The reaction O-H* + Hf(NMe2)4 → O-Hf(NMe2)3* + HNMe2 (Hf(NMe2)4 = tetrakis(dimethylamido)hafnium) at a full inhibitor layer of butyl(dimethylamino)dimethylsilane (bound by SiMe2(nBu)(NMe2) + H* → SiC6H15* + C2H7N; 2.1 per nm²), less one molecule per cell, on amorphous SiO2 with 4.1 OH per nm² (1.45 nm² cell, gas at 10 Pa) was studied in transition-state theory on optB88-vdW//r2SCAN+rVV10 (remark: not checked against measurements; from a constrained structure, not a true saddle; one patch of a glass that a learned potential made; the slab has a lower form; with estimated vibrations), where its log10 of the net rate per site in s⁻¹, ignoring competing reactions (150 °C) equals 4.1, its log10 of the net rate per site in s⁻¹, ignoring competing reactions (250 °C) equals 4.1 and its log10 of the net rate per site in s⁻¹, ignoring competing reactions (350 °C) equals 4.0.
Within HSE06 on r2SCAN geometries, a Ga atom (bonded to 5 O; 3.73 Å from the defect) at an O vacancy (charge 0; the missing O was bonded to 1 Ga and 3 Zn; nearest metals Ga at 1.6 Å, Zn at 1.8 Å, Zn at 2.5 Å, Zn at 2.7 Å and Ga at 3.6 Å) in amorphous GaZnO_x (Ga/Zn = 1/1) (remark: such values missed their lab check; a learned potential made the glass) is found to have a quadrupole coupling C_Q of ⁷¹Ga of 14.2 MHz.
An In atom (bonded to 5 O; 2.78 Å from the defect) at interstitial H (charge -1; as a hydroxyl; nearest metals Zn at 2.3 Å, In at 2.6 Å, In at 2.7 Å, In at 2.8 Å and Ga at 2.9 Å) in amorphous InGaZnO4 of low density (4.75 g/cm³) was studied in r²SCAN (remark: such values missed their lab check, which had only other elements; a learned potential made the glass; metals trap two of the electrons, and in HSE06 such forms are almost never as stable as charge +1; includes a lasting rearrangement of the glass; the sign means little, as η is near 1), where its quadrupole coupling C_Q of ¹¹⁵In equals -84 MHz and its field-gradient asymmetry η equals 0.90.
Within transition-state theory on optB88-vdW//r2SCAN+rVV10, tetrakis(dimethylamido)zirconium adsorbed on a full inhibitor layer of aniline (bound by aniline → C6H6N* + ½ H2; 2.0 per nm²) on bare W(110) (1.48 nm² cell, gas at 10 Pa) (remark: not checked against measurements; its electronic state is in doubt; with estimated vibrations) is found to have a log10 of the equilibrium fractional coverage by the intact molecule, ignoring reactions (250 °C) of -5.0.
The reaction Ru(dmbd)(CO)3 → Ru(dmbd)(CO)2* + CO* (Ru(dmbd)(CO)3 = tricarbonyl(2,3-dimethylbutadiene)ruthenium) at a full inhibitor layer of butanal (bound by butanal → C4H7O* + ½ H2; 3.8 per nm²), less one molecule per cell, on clean (0001) facet of Ru (1.57 nm² periodic slab, gas held at 10 Pa) was studied in transition-state theory on r2SCAN+rVV10 (remark: not checked against measurements; a higher saddle may lie on the way; an unconfirmed saddle; the inhibitors move aside, over an unknown barrier; the rate leaves out the wait in a deeper state, so may be far too fast; with estimated vibrations), where its log10 of the net rate per site in s⁻¹, ignoring competing reactions (150 °C) equals 4.2, its log10 of the net rate per site in s⁻¹, ignoring competing reactions (250 °C) equals 4.1 and its log10 of the net rate per site in s⁻¹, ignoring competing reactions (350 °C) equals 4.1.
A C atom (bonded to 3 C) of intact adsorbed benzaldehyde on amorphous HfO2 with a surface OH density of 6.7 nm⁻² (at a coverage of 0.84/nm²) was studied in r2SCAN ΔSCF on r2SCAN+rVV10 geometries (remark: not checked against measurements; one small patch, and a learned potential made the glass), where its core-level C 1s binding-energy shift (relative to C bonded to 3 C in gaseous benzaldehyde) equals -0.63 eV, its initial-state part of the C 1s shift (relative to C bonded to 3 C in gaseous benzaldehyde) equals 0.48 eV and its final-state (screening) part of the C 1s shift (relative to C bonded to 3 C in gaseous benzaldehyde) equals -1.11 eV.
Within B3LYP-D4/C-PCM, the aqueous oxidation of the Ge-Ge bond of GeH2(GeH3)-GeH3 (a cluster model of germanium) by H2O2 with NH3 (concerted oxidation pathway, 3 extra explicit waters, 1 mol L⁻¹ pre-associated etchant) (remark: this method missed its lab check; ωB97M-V's barriers for Ge and SiGe are far above those from measured etch rates) is found to have a Gibbs energy rise at 25 °C (between the two points that set ωB97M-V's barrier) of 133.9 kJ/mol.
an isolated Ba⁰–Os⁰ atom pair (different orbitals for different spins, lowest state found) was studied in scalar-relativistic ωB97M-V (remark: unlike r2SCAN's), where its net number of unpaired spins (0.8 Å apart) equals 2.
trisilicon tetranitride in P63/m (β-Si3N4 structure, uniaxial compression along [2-1-10], all other stress components relaxed) was studied in r²SCAN (remark: the structure may change to another form before the highest stress; past the peak, where the crystal may have given way), where its volume change (at 26% compressive strain) equals -17.4 %.
The ligand transfer F* + SnCl4 → Cl* + SnFCl3, which hands Cl to a top Al atom (originally bonded to 5 F) on α-AlF3(01-12) at its fivefold site (1.92 nm² cell) was studied in ωB97M-V//r2SCAN+rVV10 (remark: r2SCAN+rVV10 missed its lab check on barriers; a higher saddle may lie on the way; no saddle was found; the ligand ends on another atom), where its overall barrier (largest rise from any state to a later one, desorption included) equals 2.04 eV.
An O atom (bonded to 1 In and 3 Zn; 3.83 Å from the defect) at interstitial H (charge +1; as a hydroxyl; nearest metals Zn at 2.4 Å, Zn at 2.5 Å, Zn at 2.5 Å, Zn at 2.6 Å and Zn at 2.7 Å) in amorphous In-Zn oxide (In:Zn = 1:5) was studied in HSE06 on r2SCAN geometries (remark: such values missed their lab check; a learned potential made the glass; includes a lasting rearrangement of the glass), where its quadrupole coupling C_Q of ¹⁷O equals 1.50 MHz.
F solute at the bcc Mo Σ7 (321)[-111] STGB (boundary loaded with 1.08 solute atoms per nm²) was studied in PBEsol (remark: the same calculation in r2SCAN missed its lab check), where its segregation energy from its most stable site in bulk Mo (negative if bound) (most stable site) equals -2.57 eV.